Computed values

thortveitite (scandium disilicate) (C2/m), Bi substituting for Si, 1 in 8
functional: DD-PBE0
computed gap between filled and empty levels: 3.006 eV
net spin moment of the cell: 1 μB
largest spin moment on one atom: 0.362 μB

InAgGeS4 (I-4), Al substituting for In, 1 in 5
functional: TM
computed widest gap near the Fermi level: 1.845 eV
computed gap between filled and empty levels: 1.845 eV